We ran HSE06 on r²SCAN geometries on an In atom (neighbours O at 2.09, 2.13, 2.16, 2.23, 2.26 and 2.51 Å; nearest metal Ga at 3.12 Å; 3.73 Å from the defect) at an O vacancy holding one H (charge 0; as H on metal; the missing O was bonded to 1 In, 1 Ga and 1 Zn; nearest metals Ga at 1.7 Å, Zn at 2.2 Å, In at 2.6 Å, Zn at 3.1 Å and Zn at 3.5 Å) in a-InGaZnO4 at a low density of 5.53 g/cm³ (remark: not checked against measurements; a learned potential made the glass; this method's Ga and In couplings were 30 to 70% too small in two measured radicals; the isotropic part lacks core polarization; this form is never the stable one in HSE06) and found that its ¹¹⁵In Fermi contact hyperfine coupling is 51.3 MHz, its ¹¹⁵In hyperfine interaction along the principal axis of weakest coupling is 50.5 MHz, its second-strongest principal hyperfine coupling to the indium-115 nucleus is 50.7 MHz and its largest-magnitude eigenvalue of the In-115 hyperfine matrix is 52.8 MHz.
We ran LAK on r²SCAN geometries on an In atom (neighbours O at 2.15, 2.15, 2.16, 2.19, 2.25 and 2.27 Å; nearest metal Ga at 3.24 Å; 3.62 Å from the defect) at an O vacancy with one H 3.4 Å away (charge 0; as H on metal; the missing O was bonded to 3 In and 1 Ga; the metals nearest to the vacant site are In at 1.6 Å, Ga at 2.2 Å, In at 2.3 Å, In at 3.3 Å and Ga at 3.6 Å) in non-crystalline In-Ga oxide of metal composition In:Ga = 1:1 (remark: not checked against measurements; a learned potential made the glass; the isotropic part lacks core polarization; this form is never the stable one in HSE06) and found that its ¹¹⁵In Fermi contact hyperfine coupling is 31.5 MHz, its ¹¹⁵In hyperfine interaction along the principal axis of weakest coupling is 29.3 MHz, its second-strongest principal hyperfine coupling to the indium-115 nucleus is 29.4 MHz and its largest-magnitude eigenvalue of the In-115 hyperfine matrix is 35.8 MHz.
When an In atom (neighbours O at 2.07, 2.08, 2.08, 2.23 and 2.38 Å; nearest metal In at 2.97 Å; 6.09 Å from the defect) at an O vacancy holding one H (charge 0; as H on metal; the missing O was bonded to 2 In and 1 Zn; nearest metals Zn at 1.8 Å, In at 1.8 Å, In at 3.3 Å, Ga at 3.5 Å and In at 3.5 Å) in amorphous mixed oxide of indium, gallium and zinc in the atomic proportions 4:2:3 is calculated with LAK on r²SCAN geometries (remark: not checked against measurements; a learned potential made the glass; it may ionize in a larger cell; the isotropic part lacks core polarization; this form is never the stable one in HSE06), the ¹¹⁵In Fermi contact hyperfine coupling is 47.4 MHz, the ¹¹⁵In hyperfine interaction along the principal axis of weakest coupling is 45.1 MHz, the second-strongest principal hyperfine coupling to the indium-115 nucleus is 46.7 MHz and the largest-magnitude eigenvalue of the In-115 hyperfine matrix is 50.3 MHz.
When an In atom (neighbours O at 2.08, 2.12, 2.16 and 2.19 Å; nearest metal Zn at 3.30 Å; 2.06 Å from the defect) at an O vacancy with one H 4.3 Å away (charge 0; as H on metal; the missing O was bonded to 2 In and 2 Zn; the metals nearest to the vacant site are Zn at 1.9 Å, In at 2.1 Å, Zn at 2.2 Å, Zn at 2.6 Å and Zn at 3.2 Å) in amorphous mixed oxide of indium, gallium and zinc in the atomic proportions 1:1:2 is calculated with r²SCAN (remark: not checked against measurements; a learned potential made the glass; it may ionize in a larger cell; this method's Ga and In couplings were 30 to 70% too small in two measured radicals; the isotropic part lacks core polarization; this form is never the stable one in HSE06), the ¹¹⁵In Fermi contact hyperfine coupling is 1333 MHz, the ¹¹⁵In hyperfine interaction along the principal axis of weakest coupling is 1303 MHz, the second-strongest principal hyperfine coupling to the indium-115 nucleus is 1304 MHz and the largest-magnitude eigenvalue of the In-115 hyperfine matrix is 1391 MHz.